Simulation summary

## tantalum oxide TaO (Pm-3m)
PBEsol results
density: 13.30 g/cc
average nearest-neighbor distance: 2.097 angstrom
a-axis length: 4.194 angstrom
mean bond length between the Ta site and its 4 nearest neighbours: 2.097 angstrom